crystal, space group, method, density [g/cm³], energy above competing phases [meV/atom], cohesive energy [eV/atom], measured
tetragonal PbTeO3, No. 76, r²SCAN+rVV10, 7.63, -13, 4.10, PbTeO3 (monoclinic): density = 7.282 g/cm³ (X-ray density)